First-principles data

r²SCAN predicts that Fe4Ir in I4/m has a density of 11.09 g cm⁻³, an E_compound − E_competing phases of 5 meV atom⁻¹, a cohesion energy of 5.29 eV per atom and an electronic DOS g(EF) of 0.43 per eV per atom.
r²SCAN+U predicts that Cs5Ni2Fe3O10 in Cc has a K0 of 58 GPa.
PBEsol predicts that Nb2V10Au3Hg in Pmmm has a K0 of 194 GPa.
r²SCAN gives Cu3Zn2O5 in P2 a density of 5.93 g cm⁻³, an E_compound − E_competing phases of 33 meV atom⁻¹ and a cohesion energy of 3.97 eV per atom.
r²SCAN gives BaMn3FeF11 in P6_3 a density of 4.23 g cm⁻³, an E_compound − E_competing phases of 24 meV atom⁻¹ and a cohesion energy of 4.70 eV per atom.
r²SCAN gives ScSi3N5 in Pbca an average volume per atom of 11.1 Å^3/atom.
r²SCAN gives PtZrO4 in P2_1/c a ΔEf of -1.98 eV per atom.
HSE06 predicts that Ca2ScOsO6 in P21/c has a calculated E_gap of 2.11 eV.